First-principles data

Be on Ga's site next to a vacancy of Ga in wurtzite GaN (space group P63mc) (charge -1, spin 3/2, about C1 symmetry, nucleus: Ga with 4 N at 1.93 to 1.97 Å, 1.93 Å from the atom with the most spin) was studied in r2SCAN on HSE06 geometries, where its ⁶⁹Ga quadrupole coupling constant equals -10.2 MHz and its net spin within the atom's Voronoi cell equals -0.004 electrons.